Computed values

With DFT (PBEsol), we obtain for a 2D form of chromous bromide (C2/m, no. 12) (4L) (remark: not the ground state) a magnetic moment of 1.33 μB per atom.